bare Rh(111) substrate, ordered monolayer of the carboxylic acid C12H22O2 (R-COOH → RCOO* + ½ H2, R = undec-10-enyl), 5.36 molecules per square nanometre, with 1 in the computational cell
functional: optB88-vdW on rev-vdW-DF2 geometries
remark: not checked against measurements; noisy by about 0.05 eV
WF of the uncoated surface: 5.47 eV

bare Ir(111) substrate, ordered monolayer of the phosphonic acid C8H19O3P (R-PO(OH)2 → RPO3* + H2, R = octyl), 5.24 molecules per square nanometre, with 1 in the computational cell
functional: BEEF-vdW on rev-vdW-DF2 geometries
remark: not checked against measurements
WF of the uncoated surface: 5.72 eV

bare Ti(0001) substrate, ordered monolayer of the carboxylic acid C7H6O2 (R-COOH → RCOO* + ½ H2, R = phenyl), 3.85 molecules per square nanometre, with 2 in the computational cell
functional: rev-vdW-DF2
remark: not checked against measurements; r2SCAN+rVV10's magnetism here may be an artefact
WF of the uncoated surface: 4.58 eV

bare Ru(10-10) substrate, ordered monolayer of the phosphonic acid C4H11O3P (R-PO(OH)2 → RPO3H* + ½ H2, R = butyl), 3.49 molecules per square nanometre, with 2 in the computational cell
functional: optB88-vdW on rev-vdW-DF2 geometries
remark: not checked against measurements; noisy by about 0.05 eV
WF of the uncoated surface: 5.04 eV

bare Ta(110) substrate, ordered monolayer of the carboxylic acid C13H23F3O2 (R-COOH → RCOO* + ½ H2, R = 12,12,12-trifluorododecyl), 3.72 molecules per square nanometre, with 2 in the computational cell
functional: optB88-vdW on rev-vdW-DF2 geometries
remark: not checked against measurements; noisy by about 0.05 eV
WF of the uncoated surface: 4.99 eV

bare Cu(110) substrate, ordered monolayer of the phosphonic acid C18H39O3P (R-PO(OH)2 → RPO3H* + ½ H2, R = octadecyl), 4.46 molecules per square nanometre, with 2 in the computational cell
functional: r²SCAN+rVV10 on rev-vdW-DF2 geometries
remark: not checked against measurements
WF of the uncoated surface: 4.55 eV

bare Pd(111), ordered monolayer of the phosphonic acid C18H39O3P (R-PO(OH)2 → RPO3H* + ½ H2, R = octadecyl), 3.81 molecules per nm², 1 per cell
functional: optB88-vdW on rev-vdW-DF2 geometries
remark: not checked against measurements; r2SCAN+rVV10's magnetism here may be an artefact; noisy by about 0.05 eV
WF of the uncoated surface: 5.58 eV

bare Al(111) substrate, ordered monolayer of the phosphonic acid C18H39O3P (R-PO(OH)2 → RPO3* + H2, R = octadecyl), 4.15 molecules per square nanometre, with 2 in the computational cell
functional: rev-vdW-DF2
remark: not checked against measurements
WF of the uncoated surface: 4.25 eV

bare θ-TaN(0001), ending in Ta, ordered monolayer of the thiol C10H5F17S (R-SH → RS* + ½ H2, R = 1H,1H,2H,2H-perfluorodecyl), 2.69 molecules per nm², 1 per cell
functional: optB88-vdW on rev-vdW-DF2 geometries
remark: not checked against measurements; noisy by about 0.05 eV
WF of the uncoated surface: 5.27 eV

bare Au(111) substrate, ordered monolayer of the sulfonic acid C10H5F17O3S (R-SO3H → RSO3* + ½ H2, R = 1H,1H,2H,2H-perfluorodecyl), 2.29 molecules per square nanometre, with 1 in the computational cell
functional: optB88-vdW on rev-vdW-DF2 geometries
remark: not checked against measurements; noisy by about 0.05 eV; without the herringbone reconstruction
WF of the uncoated surface: 5.47 eV

bare Ag(111), ordered monolayer of the thiol C11H25NS (R-SH → RS* + ½ H2, R = 11-aminoundecyl), 3.97 molecules per nm², 2 per cell
functional: optB88-vdW on rev-vdW-DF2 geometries
remark: not checked against measurements; noisy by about 0.05 eV
WF of the uncoated surface: 4.81 eV

bare RuAl(110), ordered monolayer of the phosphonic acid C6H7O3P (R-PO(OH)2 → RPO3* + H2, R = phenyl), 3.99 molecules per nm², 2 per cell
functional: optB88-vdW on rev-vdW-DF2 geometries
remark: not checked against measurements; r2SCAN+rVV10's magnetism here may be an artefact; noisy by about 0.05 eV
WF of the uncoated surface: 4.92 eV